When WO3 (P21/c) is measured, the bulk modulus is 27 GPa. We ran r²SCAN on tungsten trioxide [P31m] and found that its bulk modulus K is 133 GPa.
We ran PBEsol on ScTi₁₄Re₅OsB₁₈ [Amm2] and found that its bulk modulus K is 258 GPa.
When Ti₃N₂ [Immm] is calculated with r2SCAN+rVV10, the bulk modulus K is 219 GPa.
When Zr5Si3O [P63/mcm] is calculated with r²SCAN, the bulk modulus K is 158 GPa.